Simulation summary

triclinic Mo₂CoAl₉ (P1, No. 1), neutral Co_Al (site 1 of 5), vs. pure elements, 36 atoms/cell | HSE06 (remark: doubtful: it includes the strain energy of another functional's geometry) | energy of formation -2.23 eV